Computed values

Q: What does DD-PBE0 on HSE06 geometries give for Al on Hf's site next to F on O's site in monoclinic HfO2 (P21/c) (charge +1, spin 1/2, on the O site with 3 Hf at a mean 2.08 Å, about C1 symmetry, nucleus: Hf with 7 O at 2.02 to 2.28 Å, 2.12 Å from the atom with the most spin) (remark: a lower, rearranged state exists; the isotropic part lacks core polarization)?
A: The ¹⁷⁷Hf isotropic hyperfine parameter a_iso is -21.7 MHz and the axial part (A∥ − A_iso)/2 of the ¹⁷⁷Hf hyperfine tensor is -0.78 MHz.

Task: estimate the PBEsol on HSE06 geometries result for the vacancy–vacancy complex (V_{O}–V_{O}) in hafnium orthosilicate (I4₁/amd) (charge +1, spin 1/2, about C2v symmetry, nucleus: Hf with 7 O at 2.03 to 2.25 Å, 3.67 Å from the atom with the most spin, mean of 2 alike) (remark: hardly checked against measurements for such a metal; the orbital term is left out, and may be large; the isotropic part lacks core polarization).
Answer: ¹⁷⁷Hf isotropic hyperfine parameter a_iso 41.2 MHz and axial part (A∥ − A_iso)/2 of the ¹⁷⁷Hf hyperfine tensor 5.22 MHz

Task: estimate the PBEsol on HSE06 geometries result for a vacancy of Zr in HfZrO4 (Pc) (polar orthorhombic phase, Hf and Zr in alternate (001) planes, charge -3, spin 1/2, about C1 symmetry, nucleus: Hf with 7 O at 2.01 to 2.28 Å, 2.12 Å from the atom with the most spin) (remark: this charge is never the stable one; the isotropic part lacks core polarization).
Answer: ¹⁷⁷Hf isotropic hyperfine parameter a_iso -19.4 MHz and axial part (A∥ − A_iso)/2 of the ¹⁷⁷Hf hyperfine tensor -0.61 MHz